Calculated properties

1. antimony-doped ZnSe (F-43m) with a dopant concentration of 6.9×10²⁰ atoms/cm³ (3.12% of the selenium replaced), neutral dopants in a periodic supercell, lattice constants fixed at the undoped r2SCAN values, -43m site symmetry, without SOC: r²SCAN (remark: not checked against measurements; another form is close in energy, and other methods may prefer it; its carriers are neither clearly free nor bound; the valence band edge is ill-defined) computed centroid of the majority-spin Sb p-derived in-gap level, measured from the valence band maximum 0.10 eV, computed bottom of the majority-spin Sb p level in the gap above the valence band edge -0.12 eV, computed upper edge of the majority-spin antimony p level in the band gap above the valence-band maximum 0.29 eV, majority-spin Sb p gap-state occupancy 100 %, Sb projection of the majority-spin Sb p-like in-gap band 33 %